First-principles data

At the transition-state theory on r²SCAN+rVV10 level, the reaction PCl3(g) → PCl2* + Cl* (dissociative adsorption) at two bonded surface atoms (bare Ge and bare Ge) on otherwise H-covered Ge(110) (1.36 nm² cell) (remark: this method missed its lab check on barriers; a lower path may exist) shows a decadic logarithm of the rate per available site in 1/s, from the gas phase over the barrier, at 1 Torr and 300 °C of 2.1, a decadic logarithm of the rate per available site in 1/s, from the gas phase over the barrier, at 1 Torr and 400 °C of 2.0, a decadic logarithm of the rate per available site in 1/s, from the gas phase over the barrier, at 1 Torr and 500 °C of 1.9, a log10 of the surface reaction rate constant in s⁻¹, starting from the adsorbed state, at 300 °C of 9.3, a log10 of the surface reaction rate constant in s⁻¹, starting from the adsorbed state, at 400 °C of 9.8 and a log10 of the surface reaction rate constant in s⁻¹, starting from the adsorbed state, at 500 °C of 10.2.

At the transition-state theory on rev-vdW-DF2//r²SCAN+rVV10 level, the ligand transfer O* + SOF2 → O-SOF* + F*, which hands F to a top Si atom (originally bonded to 4 O) on amorphous SiO2 with a free OH coverage of 1.4 per nm² (cell area 1.45 nm²) (remark: not checked against measurements; one patch of a glass that a learned potential made; the site is in a strained three-membered ring; the surface is metastable, as it has a lower form) shows a log10 of the rate in s⁻¹ at which a free site reacts over the barrier with the gas at 1 Torr, 150 °C of -9.8, a log10 of the rate in s⁻¹ at which a free site reacts over the barrier with the gas at 1 Torr, 250 °C of -7.8, a log10 of the rate in s⁻¹ at which a free site reacts over the barrier with the gas at 1 Torr, 350 °C of -6.5, a log10 of the surface reaction rate constant in s⁻¹ at 150 °C, from the adsorbed state of -2.4, a log10 of the surface reaction rate constant in s⁻¹ at 250 °C, from the adsorbed state of 0.3 and a log10 of the surface reaction rate constant in s⁻¹ at 350 °C, from the adsorbed state of 2.1.